Ca4IrO6 [R-3c], Rh substituting for Ir, 1 in 4; vdW-DF-C09; M_tot per cell 3.999 μ_B; largest local spin magnetic moment μ_spin 0.699 μ_B
MgS2TeZn2 [Imm2, No. 44], (100) surface, film thickness 8.0 Å; PBEsol; ionization potential 5.3 eV
KNbO3 [Amm2], Ge substituting for Nb, 1 in 8; r2SCAN; ΔE_sub 7.1 eV
MoS8WZr2 [Pm, No. 6], Nb_Zr (site 2 of 2), on 1 of 8 sublattice sites; rVV10; D(E) averaged from about 0.4 eV below to about 0.4 eV above E_F 0.587 states/eV per atom
CdGa2Se2Te2 [P1, No. 1], Zn_Ga (site 1 of 2), on 1 of 10 sublattice sites; HSE06; theoretical largest energy gap near the Fermi level 1.827 eV; theoretical energy gap between occupied and unoccupied states 0.000 eV
MgHf4N5 [I4/m], (001) surface, 8.9 Å film; HSE12s (remark: doubtful: it includes the strain energy of another functional's geometry); surface energy per unit area 1.6 J m⁻²
Cu2Ge2Mg2Y [R-3m, No. 166], In_Ge, on 1 of 8 sublattice sites; PET-OMAD-S (machine-learned potential); ΔE_sub 0.8 eV
MnAl6 [Cmcm], Cr substituting for Mn, 1 in 4; HSE06; D(E) averaged from about 0.4 eV below to about 0.4 eV above E_F 0.227 states/eV per atom